DFT results

Within rev-vdW-DF2 with HSE06 band edges, Al at the Zn position (AlZn) in cubic zinc telluride (μi = μi(pure element) for every species) (remark: not checked against measurements) is found to have a formation energy with Fermi level in mid gap of 0.37 eV and a most stable charge with Fermi level in mid gap of 1 e.

Within transition-state theory on optB88-vdW//r²SCAN+rVV10, the reaction [C2H3O2]* + Ta(NMe2)5 → NMe2* + [C2H3O2]Ta(NMe2)4* (Ta(NMe2)5 = pentakis(dimethylamido)tantalum) at a full inhibitor layer of acetic acid (bound by AcOH → C2H3O2* + ½ H2; 7.4 per nm²), less one molecule per cell, on W (110), bare (1.48 nm² periodic slab, gas held at 10 Pa) (remark: not checked against measurements; from a constrained structure, not a true saddle; with estimated vibrations) is found to have a log10 of the rate constant of the reaction from the adsorbed state in s⁻¹ (250 °C) of -68.0.

Within transition-state theory on optB88-vdW//r²SCAN+rVV10, the reaction Ru(dmbd)(CO)3 → Ru(dmbd)(CO)2* + CO (Ru(dmbd)(CO)3 = tricarbonyl(2,3-dimethylbutadiene)ruthenium) on amorphous Al2O3 with 7.2 OH per nm² (1.11 nm² cell, gas at 10 Pa) (remark: r2SCAN+rVV10 missed its lab check on sticking probabilities; one patch of a glass that a learned potential made; the slab has a lower form) is found to have a Arrhenius activation energy of the reaction from the adsorbed state (250 °C) of 1.50 eV, a log10 of the rate constant of the reaction from the adsorbed state in s⁻¹ (250 °C) of -1.7, a log10 of the reverse rate constant in s⁻¹ (250 °C) of 7.5 and a log10 of the reaction probability per collision (250 °C) of -10.1.

Within rev-vdW-DF2, CH2CCHCCH adsorbed on Si-terminated PtSi(011) (axes b < a < c) (remark: this method missed its lab check on binding energies) is found to have a harmonic free energy of adsorption at 10 Pa (200 °C) of -1.84 eV, a harmonic free energy of adsorption at 10 Pa (300 °C) of -1.54 eV and a harmonic free energy of adsorption at 10 Pa (400 °C) of -1.25 eV.

Within B2GP-PLYP-D3(BJ)//ωB97X-D3(BJ), gaseous C5Me5 (name: pentamethylcyclopentadienyl radical) is found to have an adiabatic ionization energy of 6.71 eV and an adiabatic electron affinity of 1.31 eV.

Sr₂Nb₅O₉ [P4/mmm] (r²SCAN geometry) was studied in HSE, where its mean Fermi velocity equals 6.87 ×10⁵ m/s.

Within r²SCAN, wurtzite Al₀.₈₃Sc₀.₁₇N alloyed with Lu at 8.33% of the cation sites (fully relaxed, one Al₃₆Sc₈Lu₄N₄₈ SQS, uniform switching through the layered hexagonal (P6_3/mmc) structure) (remark: not checked against measurements) is found to have a switching barrier of 149.3 meV per formula unit, an energy of the reversed state relative to the start, with the dopants left in place of 3.9 meV per formula unit and a spontaneous polarization (half the charge switched along c) of 116.2 μC/cm².

Within RPBE at r²SCAN's lattice, the B–Si complex (BC–SiC) in 4H-silicon carbide (polytype 4H, defect charge +1, local symmetry C1) is found to have a mean distance from B to 3 Si neighbours (for the defect's B) of 1.940 Å.

A free-standing 0.51 nm thick (10-10) film of TaN (tantalum nitride) [P6̄m2] (thickness: 4 atomic layers, surfaces: nonequivalent, top termination: Ta) was studied in r²SCAN (remark: not checked against measurements), where its excess energy over the bulk crystal (0 K) equals 0.797 eV/atom and its excess energy per nominal surface area (0 K) equals 3.01 J/m².

single Ru atom on Te-deficient freestanding monolayer 1H-MoTe₂, one Te atom removed from the top surface was studied in r²SCAN+rVV10 (remark: not checked against measurements; from below, a trap on the path costs more to leave), where its barrier to pass through the sheet from where it lands (from above) equals 3.09 eV and its barrier to pass through the sheet from where it lands (from below) equals 0.21 eV.

the gas-phase reaction GeCl3(OtBu) → GeCl3 + OtBu was studied in a collision-limit estimate on PBE0-D3(BJ) (remark: not checked against measurements), where its log10 of an upper bound on the high-pressure rate constant in s⁻¹ (200 °C) equals -17.7, its log10 of an upper bound on the high-pressure rate constant in s⁻¹ (300 °C) equals -11.1 and its log10 of an upper bound on the high-pressure rate constant in s⁻¹ (400 °C) equals -6.5.

a bilayer of H-MoSTe (S-Mo-Te from the bottom) on WSe2 with its upper layer shifted 1/6 of the cell's long diagonal from AbA AcA stacking (sites lettered from the bottom, anions in capitals, strained to a common lattice, AbA BaB is at 1/3) was studied in r²SCAN+rVV10 (remark: not checked against measurements), where its energy relative to AbA BaB stacking equals 46.75 meV per unit cell, its interlayer spacing between the facing atomic planes equals 3.489 Å and its electrostatic potential step (vacuum above minus below) equals 1433.6 mV.

Within r²SCAN-D4//PBE0-D3(BJ), the gas-phase reaction Ir(MeCp)(chd) → IrH(chd) + cyclo[C(CH2)CHCHCHCH] (chd: 1,3-cyclohexadiene) (remark: not checked against measurements) is found to have a reaction enthalpy at 298 K of 356.8 kJ/mol.

Within ωB97X-D3(BJ), the product complex of the gas-phase ligand exchange Al(CH3CH(CH3)O)(CH3)2 + Zn(C2H5)2 → Al(C2H5)(CH3)2 + Zn(CH3CH(CH3)O)(C2H5) (in the singlet electronic state) is found to have a Zn-O distance (bond that the reaction forms) of 1.96 Å and a Zn-O Mayer bond order (bond that the reaction forms) of 0.43.

Within optB88-vdW//rev-vdW-DF2, the reaction Ru(cymene)(chd)* + O* → Ru(cyclo[C(CH(CH3)2)CHCHC(CH2)CHCH])(chd)* + OH* on Ru(0001) (chd: 1,3-cyclohexadiene, cymene: p-cymene) (remark: the same calculation in rev-vdW-DF2 missed its lab check) is found to have an activation barrier from the separately adsorbed reactants of 1.44 eV.

Within HSE, self-trapped holes (a peroxide at charge +2) in amorphous In-Ga oxide (In:Ga = 2:1) (on atoms within a few Å of an O site at the top of the valence band, originally bonded to Ga at 1.94 Å, In at 2.14 Å, In at 2.14 Å, Fermi level at the conduction band minimum, against the perfect film) (remark: a learned potential made the glass; not checked against measurements, and a related check on crystals missed; a single hole may be bound too weakly; one site in one model) is found to have a formation energy (charge +1) of 1.65 eV.